1. Ti3O [P-31c], temperature: 600 K: r2SCAN cubic-to-harmonic force ratio in percent at classical thermal displacements 20, 4ph percentage of the scattering rate of heat-carrying modes 5
2. MgAs2O6 [P63/mcm], at 300 K: r2SCAN cubic-to-harmonic force ratio in percent at classical thermal displacements 11, 4ph percentage of the scattering rate of heat-carrying modes 7, coherence contribution to lattice thermal conductivity in percent 3